Calculated properties

Formula & System & Method & Remark & Result \\
\hline
a Ga vacancy with added 3 H near the interface of amorphous Al2O3 on amorphous InGa3Zn2O8 & 2.2 Å into the amorphous InGa3Zn2O8 from interface 1 & HSE06 hybrid DFT & one site in one model; a metastable level; includes a wider rearrangement of the stack; this method missed its lab check & +2/+1 CTL referenced to the VBM of amorphous InGa$_{3}$Zn$_{2}$O$_{8}$ 1.83 eV \\
interstitial-type H defect near the boundary of non-crystalline HfO$_{2}$ on non-crystalline InGa$_{3}$Zn$_{2}$O$_{8}$ & 4.9 Å into the amorphous InGa3Zn2O8 from interface 1, bonded to 1 O at charge +1, bonded to 1 Ga + 1 Zn at charge -1 & HSE06 hybrid DFT & one site in one model; one charge is only metastable; the glass itself may hold the carrier; its depth differs with its charge; this method missed its lab check & +1/-1 CTL referenced to the VBM of amorphous InGa$_{3}$Zn$_{2}$O$_{8}$ 3.78 eV; CTL (+1/-1) depth below the a-InGa$_{3}$Zn$_{2}$O$_{8}$ CBM -0.92 eV; +1/-1 CTL referenced to the VBM of amorphous HfO$_{2}$ 3.37 eV; CTL (+1/-1) depth below the a-HfO$_{2}$ CBM 2.18 eV \\